Simulation summary

Q: What does SevenNet-0 (machine-learned potential) give for a neutral vacancy on the Na sublattice (V(Na)) in F6IrNa2 in P-31m (27-site supercell, all Δμ = 0 relative to the elemental phases)?
A: The formation energy is 3.89 eV.

Task: estimate the SevenNet-0+D3(BJ) (machine-learned potential) result for a neutral vacancy on the F sublattice (V(F)) (site 1 of 2) in Cd4F6O in P42/nmc (44-site supercell, all Δμ = 0 relative to the elemental phases).
Answer: formation energy 3.13 eV

Q: What does PBEsol give for a neutral Cu-on-Si antisite defect (Cu(Si)) (4-fold site) in Ca2Cu4Si3Zn in P-4m2 (30-site supercell, all Δμ = 0 relative to the elemental phases)?
A: The formation energy is 1.07 eV.

Q: What does PBEsol give for a neutral C interstitial in Nb3Ru5Co2Ag2 in Pm (24-atom cell, from the pure elements)?
A: The formation energy is 0.34 eV.